Formula & Case & Functional & Remark & Result \\
\hline
the third transition state in the aqueous cleavage of the Si-O bond of Si(OH)3-OSiH3 (a cluster model of SiO2) by HF with HCl & 3 further explicit waters, etchant at 1 mol/L, its parts already together, associative path; at this point: Si-O breaks & ωB97M-V/SMD//B3LYP-D4 & - & Si-O Wiberg bond order (bond to the leaving group) 0.20; IAO charge on the central Si atom 1.96 e; leaving O atom charge (IAO) -0.86 e \\
baddeleyite-type hafnium oxide & substitutional Te impurity at the O site ($\mathrm{Te_{O}}$), on O bonded to 4 Hf at 2.20 Å on average, magnetization 1 μB per cell at charge +3 and 0 μB per cell at charge +2, not the lowest-energy form at charge +2 & HISS + one-dimensional multiphonon theory with HSE06 coupling & it has rearranged away from the named sites; one charge is never the lowest (negative U); other routes probably dominate; such values missed their lab check badly, and real capture can be far faster & direct multiphonon electron capture cross-section at room temperature, charge state +3 4.9e-23 cm² \\
Ti-substituted Pca2₁ Hf$_{0.5}$Zr$_{0.5}$O$_{2}$, 6.25% of cation sites & ε = +2% (biaxial), (111) film, Hf$_{15}$Zr$_{15}$Ti$_{2}$O$_{64}$ SQS supercell, uniform P reversal, spacer and polar layers trading places & DFT-r2SCAN & not checked against measurements; another path to the same state is lower & transition-state energy for polarization switching, relative to the initial polar state 26.6 meV per formula unit \\
bare Ge(001)-2×1 surface & reaction Ga (adatom) + Ge (top layer) → Ga (top layer) + Ge (adatom) (an adatom's exchange into the top layer), 2.56 nm² supercell & RPBE//r2SCAN+rVV10 & not checked against measurements & energy change of the reaction 0.36 eV \\